Computed values

| Compound | Case | Functional | Rh-O internuclear distance to the outgoing ligand in the undissociated reactant [Å] | Total Wiberg-Mayer bond index to the leaving ligand | Total Bader charge of the departing ligand in the reactant complex [e] | Bond snapping energy (electronic, unrelaxed fragments) [kJ mol⁻¹] |
|---|---|---|---|---|---|---|
| the gas-phase reaction Rh(thd)(C2H4)2 → Rh(C2H4)2 + thd | thd: 2,2,6,6-tetramethyl-3,5-heptanedionato | PBE0-D3(BJ) | 2.028 | 0.69 | -0.60 | 485 |
| gas-phase reaction Rh(OAc)3 → Rh(OAc)2 + OAc | - | PBE0-D3(BJ) | 2.041 | 0.83 | -0.47 | 398 |